{"compound": "monoclinic Al5 Mg1 (010)", "space_group": "C2/m", "system": "5.8 Å thick", "method": "SevenNet-0 (machine-learned potential)", "E_surf [J m⁻²]": 0.7}
{"compound": "orthorhombic ordered AlP0.5As0.5 (100)", "space_group": "Pmn2_1", "system": "3.9 Å thick", "method": "WC", "remark": "doubtful: it includes the strain energy of another functional's geometry", "E_surf [J m⁻²]": 0.7}
{"compound": "rhombohedral Al1 As5 Ga2 In2 (11-20)", "space_group": "R3m", "system": "6.2 Å thick", "method": "DFT-PBEsol", "E_surf [J m⁻²]": 0.6}
{"compound": "tetragonal As1 Ba1 Ni2 P1 (100)", "space_group": "I4mm", "system": "7.9 Å thick", "method": "DFT-PBEsol", "E_surf [J m⁻²]": 0.9}